Formula  Space group  Method  States at the Fermi level [per eV per atom]
MnTa4C2S4  No. 10  r2SCAN  0.26